At the DFT-PBEsol level, V3TiC3 (space group R3m) shows a near-Fermi-level density of states (DOS, window half-width ≈ 0.2 eV) of 0.703 states/eV per atom. At the OFR2 level, TiPt5P (space group P4/mmm) (+2% biaxial strain in the (001) plane) shows a near-Fermi-level density of states (DOS, window half-width ≈ 0.2 eV) of 0.647 states/eV per atom, a strain energy of 11.28 meV per atom and an avg. in-plane stress (+ = tension) of 5.642 GPa.